Calculated properties

crystal; symmetry; theory; remark; hole eff. mass (directional harmonic avg.) [m_0]
ordered Sn0.5Ge0.5N; Ima2; TASK; -; 0.588
Ga2Al2PSb3; Cm; r²SCAN; -; 0.166
SrGe2IBr5; Cm; HLE16; doubtful; 2.670
ordered In0.75Ga0.25Te0.25Se0.25S0.5; Pm; AM05; -; 0.501